Task: estimate the PET-OMat-S (machine-learned potential) result for AgAl4Si (R-3m).
Answer: formation energy 0.0 eV per atom

Task: estimate the DFT (r2SCAN) result for Ba2AgAsO6 (I4/m) (on the lattice of Ba2AgSbO6).
Answer: calculated smallest direct gap 0.622 eV

Task: estimate the DFT (PBEsol) result for InGeGaTe3 (I4mm) (-1% biaxial strain in the (100) plane).
Answer: energy relative to the unstrained cell 0.873 meV/atom and mean in-plane stress, positive in tension -0.520 GPa

Task: estimate the r2SCAN+D3(BJ)-ATM result for Y2Hf2O7 (C2/m).
Answer: volume 16 Å³ per atom

Task: estimate the SCAN+rVV10 result for LiCa2PSe (P4/mmm).
Answer: volume 26 Å³ per atom

Q: What does DFT (LDA) give for AgGa7 (Fm-3m)?
A: The formation energy is 0.0 eV per atom.

Q: What does PET-OMat-S (machine-learned potential) give for Y2NS (P6_3/mmc)?
A: The formation energy is -1.9 eV per atom.

Q: What does DFT (PBEsol) give for Sc4TiVPd6 (C2/m)?
A: The formation energy is -0.7 eV per atom.

Task: estimate the DFT (PBEsol) result for CaCo2SiPb (I4mm) (remark: without LO-TO splitting).
Answer: highest zone-center phonon frequency 416 cm⁻¹

Task: estimate the DFT (PBEsol) result for ZrNbMoRu (F-43m).
Answer: lowest optical phonon at the zone centre (negative if imaginary) 188.4 cm⁻¹, electron-phonon coupling constant λ 0.447 and electrons' mean free path at 300 K 6.618 nm

Task: estimate the WC result for BaMg2O3 (Immm).
Answer: volume 13 Å³ per atom

Q: What does DD-r2SCANH give for ZrPtGe (F-43m) (at 3 GPa)?
A: The calculated band gap is 1.6 eV.

Task: estimate the hybrid DFT (HSE06) result for TaNbMo2 (P4/mmm).
Answer: calculated band gap 0.0 eV

Q: What does r2SCAN+D3(BJ) give for Sr2H4Se3S (Cm) (remark: doubtful)?
A: The mean electron effective mass is 0.60 electron masses.

Task: estimate the HSEsol result for MnTe2 (P63/mmc) (remark: not the ground state).
Answer: calculated band gap 0.0 eV

Task: estimate the DFT (r2SCAN) result for Sc2C3N6 (C2/m).
Answer: lowest optical phonon at the zone centre (negative if imaginary) 158.0 cm⁻¹, mean lattice thermal conductivity at 300 K 10.00 W/(m K) and mean lattice thermal conductivity at 300 K with a single isotope of each element 10.01 W/(m K)